Calculated properties

According to transition-state theory on RPBE with r²SCAN+rVV10's prefactor, a Rh adatom on Cu(110) (remark: the same calculation in r2SCAN+rVV10 missed its lab check on barriers; the prefactor is assumed, and may be tenfold off) has a rate per path of exchange with a surface atom (25 °C) of 8.6e+06 s⁻¹, a rate per path of exchange with a surface atom (100 °C) of 1.1e+08 s⁻¹, a rate per path of exchange with a surface atom (250 °C) of 1.9e+09 s⁻¹ and a rate per path of exchange with a surface atom (400 °C) of 9.2e+09 s⁻¹.